Simulation summary

Within PBE+D3(BJ), the (11-20) surface of Al2PAs (P3m1) (5.9 Å film) (remark: doubtful: it includes the strain energy of another functional's geometry) is found to have a surface energy of 1.0 J/m².
The (11-20) surface of InAlPSb (R3m) (4.2 Å film) was studied in DFT (LDA), where its surface energy equals 0.5 J/m².
the (0001) 4H-Cu surface (P6_3/mmc) (14.7-Å-thick slab) was studied in MS2 (remark: doubtful: it includes the strain energy of another functional's geometry), where its surface energy equals 1.7 J/m². Measurements on Cu (Fm-3m) find a mean surface energy of 1.67 J/m² (near melting point).
Within MACE-MPA-0 (machine-learned potential), the (11-20) AlCu surface (R-3m) (6.9-Å-thick slab) is found to have a surface energy of 1.1 J/m².
the (10-10) NiAs-type SnCu surface (7.1-Å-thick slab) was studied in PET-OMat-S (machine-learned potential), where its surface energy equals 0.7 J/m².
Within rigid-ion Morse (force field), the (001) surface of Al4GeO8 (C2/m) (15.2 Å film) is found to have a surface energy of 2.4 J/m².
the (110) MgAgAs-type ScAuSn surface (20.7-Å-thick slab) was studied in SevenNet-l3i5 (machine-learned potential), where its surface energy equals 0.8 J/m².
Within DFT-PBEsol, the (110) Co surface (Fm-3m) (5.0-Å-thick slab) (remark: doubtful: it includes the strain energy of another functional's geometry) is found to have a surface energy of 2.8 J/m². Experiment gives Co (Fm-3m) a mean surface energy of 2.282 J/m² (high temperature, near melting point).
Within PET-OMat-S (machine-learned potential), the (100) surface of IrCuAl4 (I422) (6.1 Å film) is found to have a surface energy of 1.4 J/m².
Within MACE-MPA-0 (machine-learned potential), the (110) Heusler MgNi2Sn surface (8.7-Å-thick slab) is found to have a surface energy of 1.0 J/m².
the (11-20) Al2CO surface (P-6m2) (10.4-Å-thick slab) was studied in DFT-PBE, where its surface energy equals 1.2 J/m².
Within DFT-PBEsol, the (010) Y4InN5 surface (Immm) (4.8-Å-thick slab) is found to have a surface energy of 1.0 J/m².
Within PET-OMat-S (machine-learned potential), the (11-20) Cd3S2Se surface (P3m1) (8.5-Å-thick slab) is found to have a surface energy of 0.3 J/m².
Within DFT-PBEsol, the (10-10) ZnTe surface (P6_422) (9.9-Å-thick slab) is found to have a surface energy of 0.3 J/m². When ZnTe (F-43m) is measured, the surface energy is 0.56 J/m² ((110) face, fracture energy, fracture experiments).
Within DFT-r2SCAN, the (110) γ-CuI surface (F-43m) (19.0-Å-thick slab) is found to have a surface energy of 0.1 J/m².
Within DFT (LDA), the (010) CoNiGe2 surface (Pmn2_1) (21.3-Å-thick slab) (remark: doubtful: it includes the strain energy of another functional's geometry) is found to have a surface energy of 2.6 J/m².
Within DFT-r2SCAN, the (001) NiAl2 surface (Immm) (4.0-Å-thick slab) (remark: doubtful: it includes the strain energy of another functional's geometry) is found to have a surface energy of 1.8 J/m².
Within PET-OMat-S (machine-learned potential), the (110) CsCl-type LiPd surface (10.4-Å-thick slab) is found to have a surface energy of 1.0 J/m².
the (11-20) Sn2GeSeTe2 surface (P3m1) (8.5-Å-thick slab) was studied in PET-MAD-S 1.6 (machine-learned potential), where its surface energy equals 0.2 J/m².
Within PET-MAD-S 1.6 (machine-learned potential), the (001) NbS2 surface (I4_1/amd) (4.8-Å-thick slab) is found to have a surface energy of 0.7 J/m².
The (001) surface of WMo (Pmmm) (15.6 Å film) was studied in EAM (force field), where its surface energy equals 2.4 J/m².
the (101) W2B surface (I4/mcm) (9.1-Å-thick slab) was studied in DFT-PBEsol (remark: doubtful: it includes the strain energy of another functional's geometry), where its surface energy equals 3.7 J/m².
Within DFT-PBE, the (110) YPbPSe surface (P4/mmm) (5.9-Å-thick slab) is found to have a surface energy of 0.3 J/m².
the (11-20) MnFeNi surface (P3m1) (6.1-Å-thick slab) was studied in vdW-DF-C09 (remark: doubtful: it includes the strain energy of another functional's geometry), where its surface energy equals 3.7 J/m².